Calculated properties

AlLa3O6 [Cmc21, No. 36], partner: Ag(001), face: (1 0 0) by DFT-r2SCAN => work of adhesion W_ad on Ag(001) (r2SCAN) 0.23 J/m^2, r2SCAN wetting ratio with Ag(001) 0.11, γ_int with Ag(001) (r2SCAN) 2.30 J/m^2
Hf3O8Sn [P2, No. 3], partner: Ag(001), face: (0 0 1) by DFT-r2SCAN => work of adhesion W_ad on Ag(001) (r2SCAN) 0.68 J/m^2, r2SCAN wetting ratio with Ag(001) 0.34